{"compound": "transition state for protolytic elimination of HBr from TiBr₄ + CH₃C(O)OH to form Ti(CH₃C(O)O)Br₃ in the gas phase", "system": "singlet path", "method": "ωB97X-D3(BJ)", "bond-forming H···Br distance [Å]": 1.45, "forming-bond H-Br Mayer BO": 0.89}
{"compound": "transition state for the gas-phase protolysis reaction BBr₂F + HF → BBrF₂ + HBr", "system": "singlet path", "method": "ωB97X-D3(BJ)", "bond-forming H···Br distance [Å]": 1.71, "forming-bond H-Br Mayer BO": 0.49}